DFT results

- ordered SnSe0.6Te0.4 (C2/m): r2SCAN meta-GGA mean atomic volume 29.2 Å³/atom